bixbyite diindium trioxide in Ia-3, C-for-O substitution, charge +3, spin 1/2, about C1 symmetry, nucleus: In with 5 O at 2.09 to 2.14 Å, 3.64 Å from the atom with the most spin by r2SCAN on HSE06 geometries (remark: this charge is never the stable one; the isotropic part lacks core polarization) => isotropic hyperfine coupling constant a_iso for ¹¹⁵In 86.7 MHz, b(¹¹⁵In) (A∥ = a + 2b) 0.82 MHz
zinc-blende InP in F-43m, B on In's site next to interstitial H, charge 0, spin 1/2, about C3v symmetry, nucleus: In with 4 P at 2.55 to 2.58 Å, 6.67 Å from the atom with the most spin, mean of 3 alike by HSE (remark: this charge is never the stable one; the isotropic part lacks core polarization) => isotropic hyperfine coupling constant a_iso for ¹¹⁵In 64.5 MHz, b(¹¹⁵In) (A∥ = a + 2b) 3.70 MHz